{"formula": "Co5NiPt6", "sg": "Immm, orthorhombic", "xc": "DFT-r2SCAN", "Co-3d N(E_F) per eV per Co atom": 0.97, "Ni-3d N(E_F) per eV per Ni atom": 1.05, "Pt-5d N(E_F) per eV per Pt atom": 0.32}
{"formula": "Zr4AgZn5", "sg": "P4/mmm, tetragonal", "xc": "DFT-r2SCAN", "electric field gradient (EFG) V_zz at silver nuclei [×10²¹ V/m²]": -5.48, "EFG asymmetry (Ag)": 0.00}
{"formula": "LaYAu4", "sg": "C2/m", "xc": "DFT-r2SCAN", "remark": "metallic, and in good metals electrons carry most of the heat", "B/G": 3.46, "longitudinal sound velocity [km/s]": 2.80, "shear-wave speed c_s [km/s]": 1.28, "mean acoustic wave velocity [km/s]": 1.44, "Debye temperature [K]": 152, "lower limit of lattice thermal conductivity [W m⁻¹ K⁻¹]": 0.37}
{"formula": "NaV3O6(SO4)2", "sg": "R32", "xc": "r2SCAN shifted to the HSE06 gap", "RI (long-wavelength limit)": 2.04, "electronic contribution to the dielectric constant": 4.16, "refractive index at 589 nm": 2.12, "birefringence Δn at long wavelengths": 0.232, "birefringence at a wavelength of 589 nm": 0.269, "Abbe number": 17}
{"formula": "Sr3CaI2Br6", "sg": "C2/m, monoclinic", "xc": "r2SCAN+rVV10", "distance between the nearest calcium and bromine atoms [Å]": 2.87, "distance between the nearest strontium and bromine atoms [Å]": 3.03, "distance between the nearest strontium and iodine atoms [Å]": 3.22}
{"formula": "BaNi2AsP", "sg": "I4mm, tetragonal", "xc": "DFT-r2SCAN", "Ba-5d N(E_F) per eV per Ba atom": 0.53, "Ni-3d N(E_F) per eV per Ni atom": 0.78, "As-4s N(E_F) per eV per As atom": 0.035, "As-4p N(E_F) per eV per As atom": 0.55, "P-3p N(E_F) per eV per P atom": 0.54}
{"formula": "PtB", "sg": "P-3m1", "xc": "DFT-r2SCAN", "theoretical energy band gap [eV]": 0.00}
{"formula": "Sm2TmIn3Se6", "sg": "C2/m, monoclinic", "xc": "r2SCAN+rVV10 shifted to the HSE06 gap", "remark": "4f levels left out", "theoretical energy difference ΔE (absorption onset minus band gap) [eV]": 1.01, "optical absorption edge at 10 μm⁻¹ (direct transitions only) [eV]": 2.81, "589 nm absorption coefficient due to k-conserving transitions [per μm]": 1.5, "ideal solar cell efficiency for a 0.5 μm thick absorber with direct absorption only [%]": 9.0}
{"formula": "La2RuPdN", "sg": "P4/mmm, tetragonal", "xc": "DFT-r2SCAN", "Re(ε) at 633 nm": -4.1, "ε_2 at 633 nm": 17}
{"formula": "Ba2H3Cl", "sg": "P-3m1, trigonal", "xc": "DFT-r2SCAN", "mean Bader charge on barium atoms [e]": 1.47, "mean Bader charge on hydrogen atoms [e]": -0.70, "mean Bader charge on chlorine atoms [e]": -0.84}
{"formula": "V2Si2O7", "sg": "Fd-3m, cubic", "xc": "DFT-HSE06", "largest magnitude of the magnetisation integrated over one V-centred atomic sphere [μ_B]": 1.58}
{"formula": "SrMn2(P2O7)2", "sg": "P-1, triclinic", "xc": "r2SCAN+U", "bulk elastic modulus [GPa]": 74}
{"formula": "LaFeC2", "sg": "Amm2, orthorhombic", "xc": "DFT-r2SCAN", "volume per atom [Å^3/atom]": 14.3}
{"formula": "CuCoSiS4", "sg": "Imma, orthorhombic", "xc": "DFT-r2SCAN", "hole mass along the b-axis [m_e]": 0.63, "hole eff. mass (c direction) [m_e]": 0.81, "hole mass along the a-axis [m_e]": 2.3}
{"formula": "VRh6Pt", "sg": "P4/mmm, tetragonal", "xc": "DFT-r2SCAN", "electric field gradient (EFG) V_zz at vanadium nuclei [×10²¹ V/m²]": -0.78, "EFG asymmetry (V)": 0.00, "unsigned quadrupole coupling constant (QCC) of V [MHz]": 0.977, "highest pure quadrupole resonance frequency of vanadium [MHz]": 0.209}
{"formula": "Sc4NiZn", "sg": "F-43m", "xc": "DFT-r2SCAN", "Sc-3d N(E_F) per eV per Sc atom": 1.07, "Ni-3d N(E_F) per eV per Ni atom": 0.26, "Zn-3d N(E_F) per eV per Zn atom": 0.015}
{"formula": "AgCu(SO4)2", "sg": "R-3", "xc": "r2SCAN+U", "μ_0M_s [T]": 0.17}
{"formula": "K5ReO6", "sg": "C2/m, monoclinic", "xc": "DFT-r2SCAN", "electric field gradient (EFG) V_zz at rhenium nuclei [×10²¹ V/m²]": -3.43, "EFG asymmetry (Re)": 0.32, "unsigned quadrupole coupling constant (QCC) of Re [MHz]": 161, "highest pure quadrupole resonance frequency of rhenium [MHz]": 47.4}
{"formula": "MnSn2F6", "sg": "C2/c, monoclinic", "xc": "r2SCAN with spin–orbit coupling", "magneto-crystalline anisotropy energy density K_MCA [MJ/m³]": 0.031, "MCA energy [meV per magnetic atom]": 0.030, "μ₀M_spin [T]": 0.37}
{"formula": "Cs3Dy2TmSe6", "sg": "C2/m, monoclinic", "xc": "r2SCAN+rVV10", "distance between the nearest thulium and selenium atoms [Å]": 2.85, "distance between the nearest dysprosium and selenium atoms [Å]": 2.88, "distance between the nearest cesium and selenium atoms [Å]": 3.55}
{"formula": "CrH2P3O10", "sg": "P21/c, monoclinic", "xc": "r2SCAN+U", "theoretical minimum direct energy gap [eV]": 3.65}
{"formula": "K2MnSnF6", "sg": "R-3, rhombohedral", "xc": "r2SCAN+U", "formation energy [eV per atom]": -2.79}
{"formula": "PbCo2(HPO3)3", "sg": "Cm, monoclinic", "xc": "r2SCAN+U", "average Bader volume per Pb atom [Å3]": 22.0, "average Bader volume per Co atom [Å3]": 9.2, "average Bader volume per H atom [Å3]": 7.7, "average Bader volume per P atom [Å3]": 3.6, "average Bader volume per O atom [Å3]": 14.8}
{"formula": "NiSi", "sg": "C2/m", "xc": "DFT-r2SCAN", "Ni 3d orbital occupancy per atom": 8.9, "centre of gravity of the occupied Ni 3d states with respect to the Fermi energy [eV]": -2.86, "Si 3p orbital occupancy per atom": 2.9, "centre of gravity of the occupied Si 3p states with respect to the Fermi energy [eV]": -5.10}